Calculated properties

| Formula | Space group | Functional | Remark | Volume [Å³/atom] |
|---|---|---|---|---|
| trigonal WNbS₃Se | P3m1 | GFN1-xTB (tight binding) | doubtful: it relaxed to a cell whose proportions differ from the given one's by over 8% | 17 |
| Hf3Ti5Si8 | Pm | PBE | - | 16 |
| trigonal Fe₈WMoNb₂ | P3m1 | PET-OMat-S (machine-learned potential) | - | 13 |
| Sn3STe2 | P-3m1 | WC | - | 29 |